Relaxed structures from a DFT study of interstitial O at the metastable form of the coincidence interface of Al-terminated θ-CuAl2(001) with N-terminated WC-type TaN(0001)

They can include metastable forms and reference structures, such as a clean host or a free molecule. Learned potentials proposed many of the starting structures, and made any amorphous part.

A periodic cell (Al70Cu35N60OTa45), relaxed in r2SCAN with the first 48 atoms held:
211
Lattice="6.0007 6.0007 0 -12.0015 6.0007 0 1.5466 -1.2578 23.6513" pbc="T T T"
Al -7.892 7.924 0.047
Al -6.105 5.568 0.12
Cu -2.652 1.959 0.206
Cu -4.352 3.866 0.343
Cu -5.018 10.538 0.312
Cu 1.978 3.51 0.372
Ta -8.828 6.54 19.531
Ta 0.406 1.334 19.592
Ta -2.414 2.139 19.618
Ta -5.202 2.934 19.637
Ta 2.379 3.336 19.554
Ta -8.042 3.743 19.617
Ta -0.398 4.147 19.63
Ta 4.409 5.306 19.619
Ta -6.038 5.78 19.596
Ta 1.585 6.112 19.632
Ta -4.007 7.711 19.58
Ta -6.847 8.548 19.637
Ta -4.772 10.523 19.595
Ta -3.206 4.921 19.688
Ta -1.187 6.921 19.667
N 3.502 2.132 20.94
N -4.922 4.561 20.943
N -5.625 7.399 20.919
N 1.612 0.13 20.959
N -1.195 0.928 21.035
N -3.982 1.686 20.997
N 0.813 2.938 20.982
N -1.954 3.702 20.976
N 5.672 4.163 21.024
N 2.797 4.888 21.023
N -7.68 5.395 20.961
N 0.007 5.747 20.972
N -2.795 6.582 20.977
N -3.623 9.255 21.001
N -0.79 8.56 21.191
Al 0.096 -0.261 22.008
Al -0.747 2.615 22.022
Al -6.528 4.344 21.976
Al 3.145 6.457 22.017
Al -2.45 8.074 22.05
Al -5.279 8.895 21.996
Al 3.174 0.556 22.096
Al 2.391 3.307 22.133
Cu -4.434 6.116 22.146
Al 0.831 8.003 22.429
Cu -2.296 4.646 22.769
Al 0.194 5.395 22.819
Cu -0.266 2.604 0.242
Cu 0.592 7.698 0.61
Cu 4.334 4.393 0.678
Cu -1.962 4.684 0.661
Cu -8.521 5.172 0.69
Cu -5.38 7.98 0.718
Al -10.354 6.832 0.998
Al 2.307 5.927 1.381
Al -3.257 8.935 1.606
Al -1.055 0.69 1.736
Al -3.894 6.039 1.691
Al 0.156 4.306 2.115
Al -1.287 6.955 2.053
Al -3.087 2.744 2.323
Al -5.908 3.801 2.251
Al -7.167 6.739 2.292
Al -8.885 8.747 2.395
Al -5.98 9.865 2.401
Cu 0.8 1.951 2.989
Cu -8.082 4.602 3.094
Cu -2.112 4.854 3.125
Cu -5.061 7.693 3.145
Cu 3.916 4.872 3.178
Cu 0.859 7.587 3.154
Al -9.248 6.691 4.181
Al -4.124 9.795 4.347
Al -1.181 2.756 4.359
Al 5.936 5.79 4.368
Al -3.078 6.809 4.392
Al 2.908 6.788 4.424
Al -4.216 3.778 4.479
Al 1.786 3.914 4.499
Al -6.062 5.643 4.463
Al -7.251 8.639 4.526
Al -1.165 8.673 4.482
Al -0.11 5.728 4.556
Cu 0.822 1.79 5.513
Cu -8.186 4.782 5.507
Cu -2.158 4.774 5.533
Cu -5.122 7.775 5.501
Cu 3.907 4.772 5.647
Cu 0.859 7.727 5.683
Al 2.847 2.646 6.636
Al -5.996 9.917 6.639
Al -1.205 0.873 6.678
Al -3.085 2.803 6.696
Al -4.208 5.683 6.669
Al -10.122 5.944 6.699
Al -7.218 6.76 6.724
Al -0.14 3.689 6.812
Al -6.22 3.82 6.789
Al -1.241 6.778 6.815
Al -3.134 8.775 6.758
Al 1.942 5.633 6.867
Cu -5.144 7.783 7.88
Cu -2.127 4.731 8.008
Cu -8.304 4.788 7.98
Al 0.948 7.791 8.225
Al -7.301 8.673 8.647
Cu -4.368 4.053 8.726
Cu -2.292 1.999 8.948
Al -4.889 10.807 8.916
Al 0.289 1.492 8.968
Al 4.232 5.427 8.97
Al 2.184 3.485 9.078
Al -6.197 5.719 9.07
Al -3.398 6.519 9.091
Cu -9.152 6.799 9.12
Cu -0.835 9.196 9.221
Cu -0.267 3.991 9.331
Cu -0.917 6.586 9.324
Cu -3.383 8.976 9.319
Cu 1.739 5.915 9.359
O -6.776 8.571 10.369
Al -9.199 4.922 11.166
Al 5.936 5.783 11.236
Al -7.22 6.947 11.227
Al -2.278 8.02 11.217
Al -5.171 8.945 11.241
Al 1.986 1.73 11.253
Al -0.892 2.589 11.262
Al 4.003 3.746 11.265
Al -6.346 4.14 11.345
Al 1.182 4.541 11.327
Al -1.582 5.248 11.268
Al 3.128 6.593 11.276
Al 0.472 7.292 11.258
Al -4.436 6.064 11.365
N -1.226 0.944 12.324
N 3.585 2.126 12.35
N 5.606 4.159 12.346
N -7.635 5.323 12.308
N -10.417 6.122 12.311
N -5.588 7.344 12.333
N 0.803 2.913 12.352
N -1.951 3.748 12.405
N -4.865 4.58 12.424
N 2.812 4.915 12.374
N 0.004 5.719 12.4
N -2.786 6.516 12.359
N 1.972 7.67 12.403
N -0.784 8.507 12.354
N -3.594 9.336 12.359
Ta 0.383 1.335 13.807
Ta -2.429 2.15 13.781
Ta -5.19 2.929 13.79
Ta 2.398 3.323 13.821
Ta -8.012 3.726 13.808
Ta -0.401 4.127 13.838
Ta -3.207 4.912 13.792
Ta 4.393 5.339 13.816
Ta -6.019 5.743 13.821
Ta 1.597 6.123 13.841
Ta -8.816 6.528 13.794
Ta -1.2 6.924 13.835
Ta -3.998 7.734 13.812
Ta -6.804 8.537 13.8
Ta -4.807 10.538 13.8
N 1.586 0.132 15.235
N -1.217 0.94 15.246
N 3.594 2.132 15.236
N 5.593 4.136 15.241
N -4.812 4.535 15.247
N -7.618 5.328 15.243
N -5.607 7.342 15.246
N -3.608 9.334 15.244
N -4.012 1.737 15.253
N 0.79 2.927 15.253
N -2.015 3.735 15.254
N 2.798 4.933 15.258
N -0.013 5.737 15.278
N -2.809 6.527 15.257
N -0.804 8.534 15.256
Ta 0.387 1.33 16.697
Ta -2.41 2.133 16.712
Ta -5.208 2.933 16.719
Ta 2.393 3.333 16.696
Ta -8.002 3.725 16.707
Ta -0.412 4.132 16.723
Ta -3.209 4.929 16.726
Ta 4.396 5.334 16.709
Ta -6.007 5.731 16.705
Ta 1.593 6.135 16.725
Ta -8.809 6.528 16.681
Ta -1.205 6.931 16.732
Ta -4.003 7.724 16.705
Ta -6.806 8.534 16.701
Ta -4.807 10.528 16.697
N 1.579 0.134 18.11
N -1.212 0.931 18.133
N 3.588 2.14 18.107
N 0.785 2.93 18.122
N 5.593 4.134 18.137
N 2.8 4.938 18.134
N -7.615 5.333 18.12
N -5.625 7.347 18.121
N -3.606 9.33 18.126
N -4.013 1.74 18.155
N -2.018 3.737 18.161
N -4.813 4.536 18.16
N -0.011 5.74 18.159
N -2.801 6.517 18.161
N -0.807 8.538 18.158

A slab (Al70Cu35N60OTa45), relaxed in r2SCAN with the first 48 atoms held:
211
Lattice="6.0007 6.0007 0 -12.0015 6.0007 0 0 0 35.68" pbc="T T F"
Ta 0.406 1.334 13.439
Ta 2.379 3.336 13.401
Ta -6.038 5.78 13.444
Ta -8.828 6.54 13.379
Ta -4.007 7.711 13.428
Ta -4.772 10.523 13.443
Ta -2.414 2.139 13.466
Ta -5.202 2.934 13.484
Ta -0.398 4.147 13.478
Ta -3.206 4.921 13.535
Ta 4.409 5.306 13.467
Ta 1.585 6.112 13.48
Ta -1.187 6.921 13.515
Ta -6.847 8.548 13.485
Ta -2.041 9.744 13.464
N 0.813 2.938 14.83
N -1.954 3.702 14.824
N -4.922 4.561 14.791
N -7.68 5.395 14.809
N 0.007 5.747 14.82
N -10.389 6.131 14.807
N -2.795 6.582 14.825
N -5.625 7.399 14.766
N 2.019 7.687 14.844
N -8.499 8.133 14.788
N -3.623 9.255 14.849
N -1.195 0.928 14.883
N 2.797 4.888 14.87
N -6.329 10.164 14.871
N -0.79 8.56 15.039
Al -6.528 4.344 15.823
Al -5.279 8.895 15.844
Al -0.747 2.615 15.869
Al 3.145 6.457 15.865
Al -8.827 6.557 15.943
Al -2.45 8.074 15.897
Al -5.905 11.74 15.856
Al 2.391 3.307 15.981
Cu -4.434 6.116 15.994
Al 0.831 8.003 16.276
Cu -2.296 4.646 16.617
Al 0.194 5.395 16.667
Al -6.345 6.666 17.546
Al -4.558 4.31 17.619
Cu -1.106 0.701 17.705
Cu -2.805 2.608 17.842
Cu -3.472 9.281 17.811
Cu -8.476 8.254 17.87
N -1.285 1.008 6.515
N 0.716 3.008 6.51
N -2.081 3.806 6.535
N -4.876 4.602 6.535
N 2.718 5.01 6.513
N -7.678 5.402 6.508
N -0.08 5.806 6.534
N -10.485 6.207 6.499
N -2.877 6.602 6.536
N -5.68 7.405 6.512
N 1.92 7.806 6.534
N -8.482 8.209 6.498
N -0.876 8.601 6.533
N -3.679 9.405 6.512
N -6.485 10.209 6.506
Ta 0.368 1.355 7.565
Ta -2.43 2.154 7.592
Ta -5.227 2.951 7.6
Ta 2.369 3.357 7.561
Ta -0.429 4.154 7.589
Ta -3.226 4.951 7.605
Ta 4.369 5.357 7.573
Ta -6.029 5.753 7.578
Ta 1.571 6.155 7.591
Ta -8.831 6.555 7.553
Ta -1.226 6.951 7.603
Ta -4.029 7.754 7.579
Ta -6.83 8.556 7.566
Ta -2.028 9.753 7.578
Ta -4.831 10.555 7.564
N -1.212 0.933 9.141
N 0.786 2.935 9.135
N 2.791 4.938 9.14
N -7.603 5.324 9.136
N -10.412 6.129 9.124
N -5.606 7.33 9.14
N -8.407 8.135 9.124
N -3.603 9.326 9.14
N -6.409 10.132 9.134
N -2.01 3.733 9.162
N -4.803 4.528 9.163
N -0.008 5.734 9.161
N -2.801 6.525 9.165
N 1.991 7.733 9.161
N -0.803 8.526 9.162
Ta 0.388 1.331 10.542
Ta 2.391 3.334 10.535
Ta -8.81 6.53 10.525
Ta -6.809 8.534 10.547
Ta -4.809 10.529 10.542
Ta -2.409 2.132 10.571
Ta -5.208 2.931 10.581
Ta -0.411 4.133 10.568
Ta -3.208 4.929 10.588
Ta 4.394 5.333 10.554
Ta -6.007 5.731 10.555
Ta 1.593 6.134 10.569
Ta -1.205 6.93 10.585
Ta -4.005 7.725 10.554
Ta -2.004 9.727 10.557
N -1.21 0.93 11.993
N 0.785 2.931 11.978
N -2.016 3.737 12.025
N -4.814 4.537 12.026
N 2.799 4.939 11.992
N -7.615 5.332 11.98
N -0.01 5.74 12.019
N -10.423 6.135 11.968
N -2.799 6.519 12.026
N -5.626 7.348 11.982
N 1.987 7.739 12.019
N -8.414 8.142 11.964
N -0.809 8.538 12.023
N -3.607 9.33 11.986
N -6.409 10.135 11.997
Cu 1.28 1.335 17.741
Cu 2.134 6.443 18.099
Cu -0.432 3.44 18.154
Cu -6.971 3.906 18.218
Cu -3.844 6.738 18.247
Cu -6.098 9.138 18.193
Al -8.82 5.569 18.495
Al 3.852 4.666 18.887
Al -2.381 4.793 19.219
Al -1.732 7.695 19.205
Al -5.53 11.468 19.307
Al 0.244 5.72 19.531
Al 1.691 3.064 19.59
Al -4.448 2.546 19.725
Al -1.56 1.51 19.81
Al -5.612 5.472 19.811
Al -7.325 7.49 19.898
Al -4.398 8.656 19.932
Cu -9.633 6.706 20.493
Cu -0.584 3.627 20.602
Cu 2.386 6.359 20.641
Cu -6.571 3.383 20.689
Cu -3.541 6.453 20.717
Cu -6.54 9.612 20.702
Al 0.365 1.513 21.803
Al -7.652 5.472 21.788
Al -2.714 2.554 21.93
Al 4.433 5.537 21.887
Al -1.536 5.593 21.899
Al -2.592 8.535 21.945
Al -4.513 10.509 21.909
Al -4.552 4.408 22.025
Al 1.425 4.488 22.019
Al -5.662 7.416 22.02
Al 0.383 7.436 22.011
Al -8.671 8.642 21.991
Cu -0.622 3.549 22.988
Cu -9.619 6.513 23.023
Cu -6.634 3.521 23.141
Cu -3.573 6.518 23.121
Cu 2.402 6.451 23.202
Cu -6.582 9.53 23.212
Al -1.596 1.605 24.085
Al -7.55 7.352 24.121
Al -5.722 11.693 24.077
Al -2.675 4.436 24.17
Al -4.55 8.598 24.221
Al 1.333 2.4 24.262
Al -4.637 2.522 24.34
Al 3.339 4.297 24.303
Al -8.665 4.567 24.252
Al -5.597 5.505 24.345
Al 0.29 5.594 24.286
Al -1.619 7.538 24.386
Cu -0.581 3.564 25.423
Cu -6.703 3.499 25.646
Cu -3.646 6.624 25.571
Al 2.661 6.454 25.817
Cu -0.554 1.095 26.203
Cu -2.814 2.833 26.205
Cu -5.873 7.524 26.189
Al -6.382 10.093 26.165
Al -10.198 6.068 26.298
Al -1.892 5.296 26.622
Al -7.44 5.562 26.6
Al -8.3 8.086 26.563
Al -3.433 9.332 26.557
Cu 1.341 2.694 26.76
Al -4.669 4.543 26.776
Cu 0.64 5.237 26.815
Cu 0.868 7.851 26.76
Cu 3.164 4.395 26.875
Cu -1.68 7.691 27.044
Al -0.869 3.193 27.932
Al -3.907 7.007 28.059
Al 4.501 5.942 28.29
Al -3.471 2.248 28.624
Al -6.432 8.248 28.608
Al -0.244 9.001 28.625
Al -4.961 10.52 28.566
Al 0.754 1.2 28.698
Al -8.713 6.208 28.842
Al -0.677 6.2 28.855
Al 2.874 2.928 28.995
Al 1.842 5.306 28.956
Al -6.011 5.549 29.054
Al -2.946 4.711 29.22
O 3.067 6.629 29.233

A slab (Al70Cu35N60OTa45), relaxed in r2SCAN with the first 48 atoms held:
211
Lattice="6.0007 6.0007 0 -12.0015 6.0007 0 0 0 35.68" pbc="T T F"
Ta 0.406 1.334 13.439
Ta 2.379 3.336 13.401
Ta -6.038 5.78 13.444
Ta -8.828 6.54 13.379
Ta -4.007 7.711 13.428
Ta -4.772 10.523 13.443
Ta -2.414 2.139 13.466
Ta -5.202 2.934 13.484
Ta -0.398 4.147 13.478
Ta -3.206 4.921 13.535
Ta 4.409 5.306 13.467
Ta 1.585 6.112 13.48
Ta -1.187 6.921 13.515
Ta -6.847 8.548 13.485
Ta -2.041 9.744 13.464
N 0.813 2.938 14.83
N -1.954 3.702 14.824
N -4.922 4.561 14.791
N -7.68 5.395 14.809
N 0.007 5.747 14.82
N -10.389 6.131 14.807
N -2.795 6.582 14.825
N -5.625 7.399 14.766
N 2.019 7.687 14.844
N -8.499 8.133 14.788
N -3.623 9.255 14.849
N -1.195 0.928 14.883
N 2.797 4.888 14.87
N -6.329 10.164 14.871
N -0.79 8.56 15.039
Al -6.528 4.344 15.823
Al -5.279 8.895 15.844
Al -0.747 2.615 15.869
Al 3.145 6.457 15.865
Al -8.827 6.557 15.943
Al -2.45 8.074 15.897
Al -5.905 11.74 15.856
Al 2.391 3.307 15.981
Cu -4.434 6.116 15.994
Al 0.831 8.003 16.276
Cu -2.296 4.646 16.617
Al 0.194 5.395 16.667
Al -6.345 6.666 17.546
Al -4.558 4.31 17.619
Cu -1.106 0.701 17.705
Cu -2.805 2.608 17.842
Cu -3.472 9.281 17.811
Cu -8.476 8.254 17.87
N -1.285 1.008 6.515
N 0.716 3.008 6.51
N -2.081 3.806 6.535
N -4.876 4.602 6.535
N 2.718 5.01 6.513
N -7.678 5.402 6.508
N -0.08 5.806 6.534
N -10.485 6.207 6.499
N -2.877 6.602 6.536
N -5.68 7.405 6.512
N 1.92 7.806 6.534
N -8.482 8.209 6.498
N -0.876 8.601 6.533
N -3.679 9.405 6.512
N -6.485 10.209 6.506
Ta 0.368 1.355 7.565
Ta -2.43 2.154 7.592
Ta -5.227 2.951 7.6
Ta 2.369 3.357 7.561
Ta -0.429 4.154 7.59
Ta -3.226 4.951 7.605
Ta 4.369 5.357 7.573
Ta -6.029 5.753 7.578
Ta 1.571 6.155 7.591
Ta -8.831 6.555 7.553
Ta -1.226 6.951 7.603
Ta -4.029 7.754 7.579
Ta -6.83 8.556 7.566
Ta -2.028 9.753 7.578
Ta -4.831 10.555 7.564
N -1.212 0.933 9.141
N 0.786 2.935 9.135
N 2.791 4.938 9.14
N -7.603 5.324 9.136
N -10.412 6.129 9.124
N -5.606 7.33 9.14
N -8.407 8.135 9.124
N -3.603 9.326 9.14
N -6.409 10.132 9.134
N -2.01 3.733 9.162
N -4.803 4.528 9.163
N -0.008 5.734 9.162
N -2.801 6.525 9.165
N 1.991 7.733 9.161
N -0.803 8.526 9.162
Ta 0.388 1.331 10.541
Ta 2.391 3.334 10.535
Ta -8.81 6.53 10.525
Ta -6.809 8.534 10.546
Ta -4.809 10.529 10.542
Ta -2.409 2.132 10.571
Ta -5.208 2.931 10.581
Ta -0.41 4.133 10.568
Ta -3.208 4.929 10.589
Ta 4.394 5.333 10.554
Ta -6.007 5.731 10.555
Ta 1.593 6.134 10.57
Ta -1.205 6.93 10.585
Ta -4.005 7.725 10.554
Ta -2.004 9.727 10.557
N -1.21 0.93 11.993
N 0.785 2.931 11.978
N -2.016 3.737 12.025
N -4.814 4.538 12.026
N 2.799 4.939 11.992
N -7.615 5.333 11.98
N -0.01 5.74 12.019
N -10.423 6.135 11.968
N -2.799 6.519 12.026
N -5.626 7.349 11.982
N 1.987 7.739 12.018
N -8.414 8.142 11.964
N -0.809 8.538 12.023
N -3.607 9.33 11.986
N -6.409 10.135 11.997
Cu 1.272 1.345 17.728
Cu 2.117 6.445 18.093
Cu -0.431 3.438 18.176
Cu -6.976 3.912 18.219
Cu -3.832 6.731 18.24
Cu -6.103 9.135 18.187
Al -8.832 5.574 18.509
Al 3.834 4.663 18.882
Al -2.374 4.78 19.228
Al -1.725 7.694 19.201
Al -5.53 11.469 19.301
Al 0.244 5.706 19.545
Al 1.688 3.016 19.611
Al -4.435 2.561 19.738
Al -1.533 1.53 19.813
Al -5.615 5.474 19.813
Al -7.355 7.474 19.894
Al -4.385 8.656 19.922
Cu 2.395 6.373 20.618
Cu -9.636 6.661 20.56
Cu -6.574 3.384 20.682
Cu -0.577 3.617 20.652
Cu -3.521 6.449 20.704
Cu -6.534 9.601 20.671
Al -7.653 5.463 21.845
Al 4.467 5.561 21.828
Al 0.385 1.512 21.879
Al -1.528 5.574 21.94
Al -2.591 8.517 21.947
Al -4.502 10.511 21.917
Al -2.689 2.551 21.959
Al -4.532 4.396 22.011
Al 1.399 4.503 22.005
Al -5.651 7.389 21.959
Al 0.374 7.429 21.989
Al -8.688 8.625 21.967
Cu -6.638 3.48 23.125
Cu -0.612 3.522 23.066
Cu -9.612 6.501 23.112
Cu -3.559 6.489 23.117
Cu -6.58 9.54 23.145
Cu 2.384 6.488 23.157
Al 3.338 4.423 24.076
Al -7.512 7.395 24.083
Al -4.592 8.528 24.132
Al -5.748 11.687 24.102
Al -1.632 1.572 24.169
Al -2.677 4.419 24.242
Al -5.645 5.51 24.237
Al 1.43 2.467 24.339
Al -8.71 4.494 24.332
Al -4.614 2.484 24.356
Al 0.356 5.462 24.386
Al -1.562 7.438 24.389
Cu -0.609 3.424 25.525
Cu -6.64 3.427 25.573
Cu -3.647 6.654 25.577
Al 2.602 6.399 25.892
Al -6.609 9.835 25.934
Cu -5.98 7.275 26.166
Cu -2.898 2.848 26.333
Cu 0.29 7.199 26.318
Cu -0.845 0.84 26.392
Cu 2.91 4.058 26.441
Al -10.419 5.857 26.446
Al -4.721 4.642 26.569
Al -1.759 5.329 26.59
Al -8.435 7.748 26.553
Al -3.934 9.167 26.564
Cu 1.153 2.345 26.815
Al -7.634 5.229 26.764
Cu 0.666 4.851 27.103
Cu -1.934 7.868 27.141
Al -3.911 6.802 28.16
Al 0.08 8.827 28.338
Al 4.21 5.155 28.379
Al -1.909 1.946 28.542
Al -6.553 8.147 28.524
Al 1.432 6.551 28.651
Al 0.517 0.997 28.773
Al 2.583 3.013 28.766
Al -3.326 4.149 28.776
Al -5.034 10.392 28.792
Al -2.46 9.601 28.933
Al -6.086 5.418 29.04
Al -1.082 6.151 28.951
Al -8.766 6.332 28.975
O 3.145 6.485 29.134

A slab (Al70Cu35N60Ta45), relaxed in r2SCAN with the first 48 atoms held:
210
Lattice="6.0007 6.0007 0 -12.0015 6.0007 0 0 0 35.68" pbc="T T F"
Ta 0.406 1.334 13.439
Ta 2.379 3.336 13.401
Ta -6.038 5.78 13.444
Ta -8.828 6.54 13.379
Ta -4.007 7.711 13.428
Ta -4.772 10.523 13.443
Ta -2.414 2.139 13.466
Ta -5.202 2.934 13.484
Ta -0.398 4.147 13.478
Ta -3.206 4.921 13.535
Ta 4.409 5.306 13.467
Ta 1.585 6.112 13.48
Ta -1.187 6.921 13.515
Ta -6.847 8.548 13.485
Ta -2.041 9.744 13.464
N 0.813 2.938 14.83
N -1.954 3.702 14.824
N -4.922 4.561 14.791
N -7.68 5.395 14.809
N 0.007 5.747 14.82
N -10.389 6.131 14.807
N -2.795 6.582 14.825
N -5.625 7.399 14.766
N 2.019 7.687 14.844
N -8.499 8.133 14.788
N -3.623 9.255 14.849
N -1.195 0.928 14.883
N 2.797 4.888 14.87
N -6.329 10.164 14.871
N -0.79 8.56 15.039
Al -6.528 4.344 15.823
Al -5.279 8.895 15.844
Al -0.747 2.615 15.869
Al 3.145 6.457 15.865
Al -8.827 6.557 15.943
Al -2.45 8.074 15.897
Al -5.905 11.74 15.856
Al 2.391 3.307 15.981
Cu -4.434 6.116 15.994
Al 0.831 8.003 16.276
Cu -2.296 4.646 16.617
Al 0.194 5.395 16.667
Al -6.345 6.666 17.546
Al -4.558 4.31 17.619
Cu -1.106 0.701 17.705
Cu -2.805 2.608 17.842
Cu -3.472 9.281 17.811
Cu -8.476 8.254 17.87
N -1.285 1.008 6.515
N 0.716 3.008 6.51
N -2.081 3.806 6.535
N -4.876 4.602 6.535
N 2.718 5.01 6.513
N -7.678 5.402 6.508
N -0.08 5.806 6.534
N -10.485 6.207 6.499
N -2.877 6.602 6.536
N -5.68 7.405 6.512
N 1.92 7.806 6.534
N -8.483 8.209 6.498
N -0.877 8.601 6.533
N -3.679 9.405 6.512
N -6.485 10.209 6.506
Ta 0.368 1.355 7.565
Ta -2.43 2.154 7.592
Ta -5.227 2.951 7.6
Ta 2.369 3.357 7.561
Ta -0.429 4.154 7.59
Ta -3.226 4.951 7.605
Ta 4.369 5.357 7.573
Ta -6.029 5.753 7.578
Ta 1.571 6.155 7.591
Ta -8.831 6.555 7.553
Ta -1.226 6.951 7.603
Ta -4.029 7.754 7.579
Ta -6.83 8.556 7.566
Ta -2.028 9.753 7.578
Ta -4.832 10.555 7.564
N -1.212 0.933 9.141
N 0.786 2.936 9.135
N 2.791 4.938 9.14
N -7.603 5.324 9.136
N -10.412 6.129 9.124
N -5.606 7.33 9.14
N -8.407 8.135 9.124
N -3.603 9.326 9.14
N -6.409 10.132 9.134
N -2.01 3.733 9.162
N -4.803 4.528 9.163
N -0.008 5.734 9.162
N -2.801 6.525 9.165
N 1.991 7.733 9.161
N -0.803 8.526 9.162
Ta 0.388 1.331 10.541
Ta 2.391 3.334 10.535
Ta -8.81 6.53 10.524
Ta -6.809 8.534 10.546
Ta -4.809 10.529 10.542
Ta -2.409 2.132 10.571
Ta -5.208 2.931 10.581
Ta -0.41 4.133 10.568
Ta -3.208 4.929 10.589
Ta 4.394 5.333 10.554
Ta -6.007 5.731 10.555
Ta 1.593 6.134 10.57
Ta -1.205 6.93 10.585
Ta -4.005 7.725 10.554
Ta -2.004 9.727 10.557
N -1.21 0.93 11.993
N 0.785 2.931 11.978
N -2.016 3.737 12.025
N -4.814 4.538 12.026
N 2.799 4.939 11.992
N -7.615 5.333 11.98
N -0.011 5.74 12.019
N -10.423 6.134 11.968
N -2.799 6.519 12.026
N -5.626 7.348 11.982
N 1.987 7.739 12.018
N -8.414 8.142 11.964
N -0.809 8.538 12.023
N -3.607 9.33 11.986
N -6.409 10.135 11.997
Cu 1.272 1.342 17.724
Cu 2.095 6.452 18.073
Cu -0.44 3.446 18.172
Cu -6.97 3.898 18.23
Cu -3.832 6.733 18.245
Cu -6.102 9.134 18.19
Al -8.821 5.574 18.509
Al 3.834 4.667 18.871
Al -2.39 4.779 19.241
Al -1.738 7.699 19.244
Al -5.519 11.464 19.294
Al 0.229 5.71 19.531
Al 1.68 3.016 19.592
Al -4.458 2.588 19.74
Al -1.516 1.548 19.804
Al -5.615 5.468 19.823
Al -7.347 7.473 19.896
Al -4.387 8.648 19.931
Cu -0.581 3.627 20.648
Cu 2.397 6.38 20.551
Cu -9.627 6.67 20.552
Cu -6.592 3.401 20.718
Cu -3.536 6.445 20.728
Cu -6.53 9.603 20.674
Al 4.491 5.589 21.781
Al 0.399 1.526 21.863
Al -2.678 2.578 21.942
Al -7.639 5.466 21.88
Al -1.534 5.568 21.944
Al -8.677 8.64 21.949
Al -4.489 10.52 21.916
Al -4.562 4.389 22.045
Al 1.393 4.516 21.961
Al -5.662 7.394 21.986
Al 0.349 7.433 21.976
Al -2.599 8.512 21.979
Cu 2.38 6.522 23.033
Cu -0.605 3.514 23.064
Cu -9.592 6.519 23.099
Cu -3.565 6.474 23.142
Cu -6.576 9.554 23.146
Cu -6.647 3.465 23.183
Al 3.346 4.544 23.992
Al -7.563 7.433 24.146
Al -4.563 8.537 24.147
Al -5.696 11.715 24.094
Al -1.688 1.53 24.186
Al -2.702 4.368 24.224
Al 1.471 2.513 24.278
Al -5.671 5.505 24.291
Al -4.633 2.38 24.407
Al -8.717 4.513 24.392
Al 0.489 5.398 24.412
Al -1.547 7.372 24.396
Cu -0.599 3.374 25.488
Cu -6.672 3.37 25.643
Cu -3.652 6.595 25.597
Al -6.655 9.829 25.792
Al 2.609 6.355 26.144
Cu -5.981 7.381 26.119
Cu 2.652 3.917 26.157
Cu -0.781 0.558 26.298
Cu -2.863 2.807 26.293
Cu 0.201 7.039 26.292
Al -10.306 5.738 26.519
Al -4.688 4.531 26.574
Al -1.812 5.225 26.616
Al -7.495 5.36 26.727
Al -3.971 9.038 26.661
Cu 1.087 2.151 26.765
Al -8.372 7.864 26.795
Cu 0.574 4.727 27.156
Cu -1.926 7.804 27.205
Al 4.326 4.815 28.198
Al -3.841 6.636 28.181
Al 0.239 8.588 28.349
Al -2.104 1.569 28.422
Al -6.276 8.037 28.569
Al 2.123 3.283 28.706
Al 0.422 0.882 28.762
Al -3.284 3.948 28.775
Al 1.729 6.082 28.826
Al -0.902 6.111 28.885
Al -2.268 9.664 28.853
Al -4.843 10.349 28.932
Al -5.973 5.232 29.041
Al -8.663 6.396 29.049
